First-principles data

Pd2GeO6 (C2/m, #12), freestanding sheet, 2L by r2SCAN+D3(BJ) → average electron effective mass 1.15 m_0
orthorhombic BaLaAuTe3 (Cmcm), neutral antisite tellurium on the gold sublattice, supercell of 36 atoms by r2SCAN → mean outward NN displacement Δr around the defect 0.391 Å, largest atomic shift in the host crystal 0.982 Å
LaCuAl3 (Fmm2) by LDA → volume per atom 19 Å3/atom
Sc3Y3AsS5 (Cm, #8) by LDA → density of states within about 0.4 eV of the Fermi energy 0.483 states/eV per atom